Calculated properties

Task: estimate the PET-MAD-S 1.6 (machine-learned potential) result for iodine replacing selenium in Pd5Se2 (space group P-1, triclinic) (substituted fraction x = 1/8).
Answer: substitution energy 1.1 eV

Task: estimate the r2SCAN result for MgAg2SiTe4 (space group I-42m, tetragonal).
Answer: lattice constant a 6.314 Å and lattice constant c 12.56 Å

Q: What does HSE06 give for LiLuTe2 (space group P-3m1, trigonal)?
A: The lattice constant a is 4.243 Å, the lattice constant c is 7.076 Å, the density is 6.579 g/cm³, the mean distance to the nearest neighbour is 3.016 Å and the mean distance from Li to its 6 nearest neighbours is 3.011 Å.

Q: What does HSE06 give for In3GaAl2N3AsP2 (space group P1, triclinic) (remark: doubtful: it includes the strain energy of another functional's geometry)?
A: The formation energy is -0.2 eV/atom.

Task: estimate the LDA result for phosphorus replacing cobalt in delafossite PtCoO2 (substituted fraction x = 1/7).
Answer: density of states within about 0.4 eV of the Fermi level 0.512 states/eV per atom, spin polarisation near the Fermi level 4.81 %, net spin moment of the cell 0.486 μB and largest spin moment on one atom 0.064 μB

Q: What does optB88-vdW give for Ag2GaSnSe4 (space group I-4)?
A: The density of states within about 0.4 eV of the Fermi level is 0.308 states/eV per atom.

Q: What does PBEsol give for Ir2Rh7 (space group P-31m, trigonal)?
A: The bulk modulus is 317 GPa.

Q: What does HSE06 give for CaCuSb (space group P6_3/mmc, hexagonal) (remark: doubtful: it includes the strain energy of another functional's geometry)?
A: The formation energy is -0.8 eV/atom.

Q: What does PBEsol give for a neutral vanadium vacancy in VB3 (space group C2/m, monoclinic) (in the vanadium-rich limit, using a cell of 24 atoms)?
A: The formation energy is 5.0 eV.

Task: estimate the PBEsol result for the (110) surface of Mg2Rh (space group I4/mmm) (6.7 Å film).
Answer: work function 4.1 eV

Task: estimate the r2SCAN result for germanium replacing indium (site 2 of 2) in In2GaAl3As6 (space group P3m1, trigonal) (substituted fraction x = 1/8).
Answer: substitution energy 1.3 eV

Q: What does HSE06 give for the (11-20) surface of Cd3S2Te (space group P3m1) (6.4 Å film)?
A: The ionization potential is 6.1 eV.

Task: estimate the HSE06 result for a (110) thin film of Ir2CoGe4 (approximately 10 Å thick, indexed in the ordered unit cell, with Al on the outermost Ge sites).
Answer: work function 4.5 eV

Task: estimate the PET-OMAD-S (machine-learned potential) result for MgIn8(001) (space group I4/mmm, tetragonal) (9.8 Å slab).
Answer: surface energy 0.5 J/m2

Q: What does HISS give for orthorhombic perovskite lanthanum yttrium oxide(001) (5.8 Å slab)?
A: The electron affinity is 1.7 eV.

Task: estimate the r2SCAN result for tin replacing hafnium (6-fold site) in HfGeSiN4 (space group Cm, monoclinic) (substituted fraction x = 1/4).
Answer: lattice constant a 10.17 Å, lattice constant b 5.892 Å, lattice constant c 6.014 Å, mean distance from the doped site to its 6 nearest neighbours 2.128 Å and change in volume per atom -2.702 %

Task: estimate the LAK result for nitrogen replacing sulfur (site 1 of 2) in Y4SiSeS2 (space group P2/m, monoclinic) (25% N doping).
Answer: density of states within about 0.4 eV of the Fermi level 0.289 states/eV per atom

Q: What does PBEsol give for Pd2SnTe3Se3 (space group Cm, monoclinic)?
A: The lattice constant a is 12.29 Å, the lattice constant b is 3.982 Å and the lattice constant c is 8.586 Å.

Task: estimate the r2SCAN result for the (100) surface of Pb4CdTe5 (space group C2/m) (11.6 Å film).
Answer: surface energy 0.4 J/m2

Task: estimate the HSE06 result for tungsten replacing vanadium (site 1 of 4) in V2O3F3 (space group P1, triclinic) (substituted fraction x = 1/12) (remark: doubtful: the cell isn't fully relaxed).
Answer: substitution energy 0.6 eV

Task: estimate the HSE06 result for FeCo5 (space group P-3m1, trigonal).
Answer: density of states within about 0.2 eV of the Fermi level 0.373 states/eV per atom, spin polarisation near the Fermi level -40.89 % and largest spin moment on one atom 3.211 μB

Task: estimate the PBEsol result for barium bismuth oxyborate(001) (space group C2/m, monoclinic) (12.8 Å slab).
Answer: electron affinity 2.1 eV

Q: What does r2SCAN give for the (001) surface of Ir4Al (space group I4/m) (9.6 Å film)?
A: The work function is 5.3 eV.

Q: What does PBEsol give for MnCuFe8Pd4Ni2 (space group I4/mmm, tetragonal) (remark: doubtful)?
A: The density of states within about 0.4 eV of the Fermi level is 0.939 states/eV per atom and the largest spin moment on one atom is 2.734 μB.

Task: estimate the PBEsol result for a neutral platinum vacancy in PtAuGa2 (space group P-3m1, trigonal) (36-atom simulation cell, with respect to the elemental phases).
Answer: formation energy 1.6 eV

Task: estimate the LDA result for Sr2RuH6 (space group Fm-3m, cubic).
Answer: formation energy -0.7 eV/atom

Q: What does HSE06 give for antimony replacing germanium in ordered LiSn0.5Ge0.5S2 (space group Cm, monoclinic) (substituted fraction x = 1/4)?
A: The computed gap between filled and empty levels is 0.856 eV, the net spin moment of the cell is 1 μB and the largest spin moment on one atom is 0.238 μB.

Q: What does r2SCAN give for tin replacing silicon (10-fold site) in pentatitanium trisilicide (space group I4/mcm, tetragonal) (substituted fraction x = 1/12)?
A: The density of states within about 0.4 eV of the Fermi level is 1.019 states/eV per atom.

Q: What does PET-OMAD-S (machine-learned potential) give for Hf2Ta2C3(001) (space group C2/m, monoclinic) (15.9 Å slab)?
A: The surface energy is 2.4 J/m2.

Q: What does MS1 give for CaTiSeO6 (space group P312, trigonal)?
A: The computed band gap is 2.7 eV.

Q: What does PET-OMat-S (machine-learned potential) give for La6RuTe5 (space group C2/m, monoclinic) (remark: without LO-TO splitting)?
A: The highest zone-center phonon is 141 cm-1.

Q: What does HSE06 give for platinum replacing nickel (site 2 of 5) in Co3Ni5Cu2 (space group P3m1, trigonal) (20% Pt doping)?
A: The density of states within about 0.4 eV of the Fermi level is 0.373 states/eV per atom and the largest spin moment on one atom is 2.171 μB.